Simulation summary

Q: What does DFT (LDA) give for the potassium palladium carbide K$_{2}$PdC$_{2}$ (P-3m1)?
A: The average volume per atom is 22.2 A^3/atom.

Task: estimate the MACE-MPA-0 (machine-learned potential) result for rhombohedral MnZnTi2O6 (R3).
Answer: average volume per atom 11.1 A^3/atom